First-principles data

When ordered ScGa₀.₅Al₀.₅ [Cmmm, orthorhombic] (+2.4% (100) biaxial strain, out-of-plane dimension fixed) is calculated with DFT-PBE, the electronic density of states near the Fermi level (within about 0.2 eV) is 0.673 states/eV per atom, the avg. Fermi velocity vF is 3.121 10⁵ m/s, the E_strained − E_unstrained is 10.81 meV/atom and the half-trace of the in-plane stress tensor (compression negative) is 3.804 GPa.

We ran DFT-r2SCAN on L12 TiPt3 [Pm-3m] (remark: doubtful: the k-mesh, or the interpolation on it, may be too coarse) and found that its electronic density of states near the Fermi level (within about 0.2 eV) is 0.322 states/eV per atom.

We ran DFT-PBEsol on TlAuBi2 [P4/mmm] (remark: doubtful: the k-mesh, or the interpolation on it, may be too coarse) and found that its electronic density of states near the Fermi level (within about 0.2 eV) is 0.540 states/eV per atom and its avg. Fermi velocity vF is 7.969 10⁵ m/s.

When MgScPtSi [P63mc] is calculated with DFT-PBE, the electronic density of states near the Fermi level (within about 0.2 eV) is 0.291 states/eV per atom.

We ran DFT-r2SCAN on Ba₂RuNbO₆ [P4/mmm, tetragonal] and found that its electronic density of states near the Fermi level (within about 0.2 eV) is 0.196 states/eV per atom, its spin polarisation in the vicinity of the Fermi level is -72.96 % and its largest local magnetic moment (spin contribution) is 0.870 μ_B.

When Ti₅Al₂C₃ [R-3m, rhombohedral] (+2% [1-100] uniaxial strain, lateral dimensions fixed) is calculated with DFT-PBE, the electronic density of states near the Fermi level (within about 0.2 eV) is 0.308 states/eV per atom.

When CoAuCu₂Zn₄ [Pmmm, orthorhombic] is calculated with DFT-PBE, the electronic density of states near the Fermi level (within about 0.2 eV) is 0.469 states/eV per atom.

When PdCo₂ [C2/m, monoclinic] is calculated with DFT-PBE, the electronic density of states near the Fermi level (within about 0.2 eV) is 1.091 states/eV per atom, the spin polarisation in the vicinity of the Fermi level is -74.32 % and the largest local magnetic moment (spin contribution) is 1.825 μ_B.